Calculated properties

r2SCAN+rVV10 gives the 1L InSe/Sc(0001) interface (remark: the sheet didn't stay whole) an unrelaxed work of separation W_sep of 6.730 J m⁻², an interface distance d of 1.463 angstrom, a contact work function of 3.606 eV and a vacuum level change (sheet-covered minus bare surface) of 1.465 eV.
r2SCAN+rVV10 with HSE06 band edges predicts that a Pt(111)/rutile-type GeO2(110) stack has an n-type Schottky barrier height of 0.94 eV.
r2SCAN with HSE06 band edges gives largely disordered Tl3Sr on amorphous Al2O3 with 2 O/nm² between them (remark: a learned potential made the glass; doubtful) a p-type Schottky barrier height of 4.236 eV.
r2SCAN+rVV10 with HSE06 band edges predicts that P-4m2 InGaP2(112) [zincblende (110)] on I-42d CuInS2(110), fit 2 (remark: not checked against measurements) has a valence band step from the substrate to the film of 0.18 eV and a conduction band step from the substrate to the film of 0.77 eV.
r2SCAN+rVV10 predicts that an orthorhombic Si2CN4(100)/body-centered cubic Nb(100) junction (remark: this method missed its lab check) has a bulk static dielectric constant of the film material along the film normal of 5.17 and an optical permittivity ε_opt of the film material (bulk crystal, along the film normal) of 2.85.
r2SCAN+rVV10 predicts that a monoclinic Li3TaO4(001)/cubic MgAl2O4(100) junction has a shortest interatomic distance across the interface of 1.79 angstrom.
a dielectric-dependent hybrid with spin–orbit coupling gives Sr0.5Pb0.5ZrO3/PbSnO3 on PbSnO3(001) a valence band step from the second layer to the first layer of 0.301 eV, a calculated band gap Eg of the first layer of 4.213 eV and a calculated band gap Eg of the second layer of 3.003 eV.
r2SCAN meta-GGA gives AlP(110) with a V3Pt overlayer an interface energy per unit area of 0.89 J m⁻².